With DD-r²SCANH, we obtain for Sr₂Ba₂PBr₅ [Immm, no. 71] a theoretical band gap of 3.57 eV.
With HLE17, we obtain for rubidium chromium hydride (Rb₃CrH₆) [Fm3̄m, no. 225] a theoretical band gap of 3.64 eV.
Calculations on platinum palladium germanide (Pt₄Pd₅Ge₄) [I4/m, no. 87] with hybrid DFT (HSE06) yield a theoretical band gap of 0.00 eV.
Calculations on HfTiZnGa [I-4m2] with hybrid DFT (HSE06) yield a theoretical band gap of 0.00 eV.
Measurements on GeO2 (P3221) find a band gap of 6.6 eV (hexagonal, quartz type). Calculations on alpha-quartz GeO2 [P3221] with mBJ yield a theoretical band gap of 6.00 eV.
Calculations on SrHOI [P6₃mc, no. 186] with HISS yield a theoretical band gap of 5.02 eV.
With HISS+SOC, we obtain for the (110) facet of Ru-Ir-Cu-Al compound RuIrCuAl [P4mm, no. 99] (10.1 Å thick film) a theoretical band gap of 0.00 eV.
With hybrid DFT (HSE06), we obtain for the (110) surface of MgLaYAg [P4mm] (7.9 Å film) a theoretical band gap of 0.00 eV.
With hybrid DFT (HSE06), we obtain for Fe2Co5Ni4Pd [C2/m] a theoretical band gap of 0.00 eV.
Calculations on the Ru-Pt-Cu-Al compound Ru₂PtCuAl₂ [Cmmm, no. 65] with HISS+SOC yield a theoretical band gap of 0.00 eV.
With r²SCAN+D3(BJ), we obtain for GaIn₂P₂Sb(010) surface [Imm2, no. 44] (6.3 Å thick film) a theoretical band gap of 0.40 eV.
Calculations on the (010) facet of magnesium zinc oxide (Mg₂ZnO₃) [Ama2, no. 40] (7.9 Å thick film) with HISS yield a theoretical band gap of 4.68 eV.